Computed values

Formula & Case & Method & Remark & Base-10 logarithm of the rate constant in s⁻¹ at 200 °C & Base-10 logarithm of the rate constant in s⁻¹ at 300 °C & Base-10 logarithm of the rate constant in s⁻¹ at 400 °C \\
\hline
O diffusing outward at the Ru(0001) surface & O_sub → O_ads between lowest-energy sites, starting depth ≤ 2.15 Å, weakest-bound of 3 adatoms per cell (5.2 nm⁻²), the rest coadsorbed & RPBE + harmonic transition-state theory on rescaled rev-vdW-DF2 geometries and vibrations & not checked against measurements & 5.5 & 6.9 & 7.8 \\